## HgAg2GeSe2S2 in C2, No. 5, As dopant on a S site (As_S)
the study of a defect (r2SCAN+rVV10, against HSE06's band edges) results
defect's formation energy in mid-gap, under the growth that favours it: 0.83 eV